Within r²SCAN, the (110) surface of HfTiN2 (P4/mmm) is found to have a surface energy σ of 1.55 J m⁻².